Task: estimate the r²SCAN+rVV10 with HSE06 band edges result for a P63/mmc Re(0001)/Pnma Sr3GeO(100) stack (remark: this method failed a lab check: a barrier's change between two metals on one substrate).
Answer: Schottky barrier to the conduction band 0.722 eV and Schottky barrier to the valence band -0.0642 eV

Q: What does r²SCAN+rVV10 with HSE06 band edges give for a P-3m1 ZrTe2(0001)/P63/mmc K3As(0001) stack, lattice match 2 (remark: this method failed a lab check: a barrier's change between two metals on one substrate)?
A: The Schottky barrier to the conduction band is 0.398 eV and the Schottky barrier to the valence band is 0.331 eV.

Q: What does r²SCAN+rVV10 with HSE06 band edges give for a Fm-3m TiN(100)/P63/mmc WSe2(0001) stack (remark: this method failed a lab check: a barrier's change between two metals on one substrate)?
A: The Schottky barrier to the conduction band is 0.332 eV and the Schottky barrier to the valence band is 1.08 eV.

Task: estimate the r²SCAN with hybrid band edges result for the GaN/Ta0.8Al0.2O2.3 interface (remark: a learned potential made the glass; this method failed a lab check: barrier for electrons).
Answer: conduction band offset (CBO, barrier for electrons) 1.44 eV

Task: estimate the r²SCAN+rVV10 with HSE06 band edges result for a P63/mmc Mg(0001)/R-3m RbTbSe2(0001) stack (remark: this method failed a lab check: a barrier's change between two metals on one substrate; 4f levels left out).
Answer: Schottky barrier to the conduction band 2.49 eV and Schottky barrier to the valence band 0.0532 eV

Task: estimate the r²SCAN+rVV10 with HSE06 band edges result for a Fm-3m Cu(100)/P21/c Ca3WO6(001) stack (remark: this method failed a lab check: a barrier's change between two metals on one substrate).
Answer: Schottky barrier to the conduction band 0.974 eV and Schottky barrier to the valence band 3.65 eV

Q: What does r²SCAN+rVV10 with HSE06 band edges give for a P63/mmc Zr(0001)/Pnma LaYO3(100) stack (remark: this method failed a lab check: a barrier's change between two metals on one substrate)?
A: The Schottky barrier to the conduction band is 1.63 eV and the Schottky barrier to the valence band is 4.73 eV.

Task: estimate the r²SCAN+rVV10 with HSE06 band edges result for MoSe2 monolayer contacted by Pt(111) (remark: this method failed a lab check: a barrier's change between two contacts, against spectra).
Answer: Schottky barrier to the conduction band 1.04 eV and Schottky barrier to the valence band 0.763 eV